m-HfO2, complex of a substitutional lutetium impurity at the hafnium site and a substitutional tungsten impurity at the hafnium site, charge 0, spin 1/2, about C1 symmetry, nucleus: O with 1 W at 1.93 Å and 2 Hf at 2.15 to 2.17 Å, 1.93 Å from the atom with the most spin / r2SCAN on HSE06 geometries / site spin magnetisation (Voronoi-cell integration): 0.030 electrons
gas-phase reaction MoCp2 + cyclo[NHSiH2NHSiH2] → MoH(cyclo[NSiH2NHSiH2])Cp2, second reactant: a molecular model of a silazane ring of two Si; surface modeled: silicon nitride / transition-state theory with Eckart tunneling on ωB97M-V//ωB97X-D3(BJ) (remark: not checked against measurements; a structure keeps a stray imaginary mode; needs a change of spin, so may be far slower; another path, which needs no crossing of spins, may set the rate) / log10 of the singlet-channel high-pressure limiting rate coefficient in cm³ molecule⁻¹ s⁻¹ at 100 °C: -22.0 / log10 of the singlet-channel high-pressure limiting rate coefficient in cm³ molecule⁻¹ s⁻¹ at 200 °C: -20.7 / log10 of the singlet-channel high-pressure limiting rate coefficient in cm³ molecule⁻¹ s⁻¹ at 300 °C: -19.8 / log10 of the singlet-channel high-pressure limiting rate coefficient in cm³ molecule⁻¹ s⁻¹ at 400 °C: -19.1
HfZrO4 in Pc, C on O's site next to C on O's site, an ordered alloy, in its lowest form at each charge / HSE06 (remark: its two charges lie on unlike sites or axes; not checked against measurements) / CTL (0/-2) referenced to the valence band edge, cell volume changed hydrostatically by -1.5%: 4.077 eV / CTL (0/-2) referenced to the valence band edge, cell volume changed hydrostatically by +1.5%: 4.089 eV / Fermi level above EV at which the stable charge state changes between 0 and -2, with -2% biaxial strain in the (001) plane: 3.740 eV / Fermi level above EV at which the stable charge state changes between 0 and -2, with +2% biaxial strain in the (001) plane: 4.416 eV / defect level E(0/-2) − Ev, uniaxially stressed along [100] to -1% strain: 4.036 eV / defect level E(0/-2) − Ev, uniaxially stressed along [100] to +1% strain: 4.126 eV
an extra Ir atom in amorphous Zn2SiO4, mean over cells' lowest sites / HSE06 on r2SCAN geometries (remark: not checked against measurements; a learned potential made the glass) / trap level Et − Ev (3+/2+): 1.74 eV / trap level Et − Ev (2+/+): 2.34 eV / trap level Et − Ev (+/−): 3.48 eV
HF/β-Si3N4(0001) (reconstructed, initially bare, HF coverage 4.7 nm⁻²), periodic surface cell, 1.50 nm² in area / r2SCAN+rVV10 (remark: a rebuilt layer, which a real surface needn't reach; from a provisional projection) / arithmetic mean of the H-N ICOHP over added H atoms bonded to 1 N: -8.68 eV / ICOBI-derived mean bond order of H–N bonds formed by added H having 1 N in the first coordination shell: 0.84
2-atom In nanocluster on the (101) face of α-cristobalite SiO2 carrying 2.4 Me3SiO groups/nm² and 2.4 OH groups/nm², lowest-lying isomer found, unreacted with the support / rev-vdW-DF2 (remark: the same calculation in r2SCAN+rVV10 missed its lab check; may include a change of the surface itself; an atom lies within the surface; the flat form isn't level) / cohesive energy per atom of the adsorbed cluster, including its bonding to the surface, vs. free atoms (positive = bound): 0.89 eV
amorphous 1:1:4 indium-gallium-zinc oxide, Zn atom (bonded to 5 O; to 4 O without the defect; 3.89 Å from the defect) at interstitial H (charge -1; as a hydroxyl; nearest metals Zn at 2.5 Å, Zn at 2.5 Å, Zn at 2.5 Å, Zn at 2.8 Å and Ga at 3.2 Å) / r2SCAN (remark: not checked against measurements; a learned potential made the glass; it may ionize in a larger cell; metals trap two of the electrons, and in HSE06 such forms are almost never as stable as charge +1; without the cell's charged background, about 0.2 eV higher per unit of positive charge; with the core hole its sign may differ) / initial-state ΔBE(Zn 1s) vs. the Zn mean in the defect-free film: 0.23 eV / Zn 1s binding energy shift in the initial-state approximation, relative to the same atom without the defect: -0.29 eV
amorphous In-Ga-Zn oxide (In:Ga:Zn = 1:4:1), Ga atom (bonded to 6 O; 3.30 Å from the defect) at interstitial H (charge -1; as H on metal; nearest metals Ga at 1.6 Å, Ga at 1.6 Å, Ga at 2.5 Å, Ga at 3.1 Å and Ga at 3.3 Å) / LAK on r2SCAN geometries (remark: such values missed their lab check; a learned potential made the glass; usually not the lowest form at this charge; includes a lasting rearrangement of the glass) / NQCC C_Q for Ga-71: -12.3 MHz
AlAs, aluminum-on-arsenic antisite defect, net spin moment: 2 μB for charge 0, 1 μB for charge -1 / DD-r2SCAN (remark: such values missed their lab check) / E_rel (q = 0, from the q = -1 geometry): 0.31 eV / electron–phonon coupling strength (Huang–Rhys factor) in charge state 0, from the geometry of charge state -1: 16 / effective vibrational energy ħΩ of the charge 0 state along the 0/-1 configuration coordinate: 18 meV / E_rel (q = -1, from the q = 0 geometry): 0.30 eV / electron–phonon coupling strength (Huang–Rhys factor) in charge state -1, from the geometry of charge state 0: 16 / effective vibrational energy ħΩ of the charge -1 state along the 0/-1 configuration coordinate: 18 meV
one Pb atom on free-standing pristine monolayer 1H-MoSe2, at the transition state for passing through / r2SCAN+rVV10 / ΔE_def(sheet): 7.09 eV
borosilicate glass with four B to 15 Si (modelled as Si30B8O72), one triplet O2 molecule, at one cell's bottleneck, in a ring of 8 Si and 8 O atoms, centred 1.98 Å from the nearest atom of the undisturbed glass, closest contact O to B 2.60 Å, at the transition state / r2SCAN+rVV10 (remark: the glass is a bond-switching model; the search can miss sites where the gas takes an electron or reacts) / highest harmonic vibrational wavenumber of the guest in the rigid glass: 1630 cm-1 / 2nd highest harmonic frequency from the guest-only partial Hessian: 250 cm-1 / harmonic vibrational frequency of the guest's 3rd highest mode with the glass atoms frozen: 230 cm-1 / rigid-host harmonic frequency ω of guest mode 4 (in descending order of frequency): 120 cm-1 / rigid-host harmonic frequency ω of guest mode 5 (in descending order of frequency): 110 cm-1
rocksalt-structured Zn0.67Mg0.33O with substitutional Ca at a cation fraction of 8.33%, fully relaxed, single Zn28Mg16Ca4O48 SQS / r2SCAN+rVV10 (remark: this method missed its lab check) / relative energy (wurtzite phase = 0): -18.8 meV per formula unit